Computed values

Calculations on Cu2LiI3 [No. 44] (gap: HSE06, wavelength: 589, thickness: 500) with HSE06, changed by as much as spin-orbit coupling changes PBE's yield a calculated energy gap including spin-orbit interaction of 3.19 eV.
With HSE06, we obtain for AlGe14VO32 [No. 65] a calculated energy gap including spin-orbit interaction of 2.48 eV.